Within r2SCAN+rVV10, Y4AlSe2 (Cmcm) is found to have a n(Y 4d) per atom summed over filled states of 2.1, a barycentre of the filled part of the Y 4d band referenced to the Fermi energy of -2.30 eV, a n(Al 3p) per atom summed over filled states of 2.5, a barycentre of the filled part of the Al 3p band referenced to the Fermi energy of -1.47 eV, a n(Se 4p) per atom summed over filled states of 4.5 and a barycentre of the filled part of the Se 4p band referenced to the Fermi energy of -4.92 eV.